tetragonal InLa5Te8 [I-4] by r2SCAN and r2SCAN+rVV10 -> ωLO,max 163 1/cm
MnSr2Si2O7 melilite by r2SCAN+U and HSE06 -> ωLO,max 1068 1/cm